Calculated properties

[r2SCAN] Rh2NdB2C (I4/mmm): volume per atom = 12.7 Å3/atom
[vdW-DF3-opt1] Ga4CuRh3Sr2 (P-4m2), neutral Rh antisite on the Ga site (site 3 of 3), 30-atom cell, from the pure elements (remark: doubtful: it includes the strain energy of another functional's geometry): formation energy E_f = 1.39 eV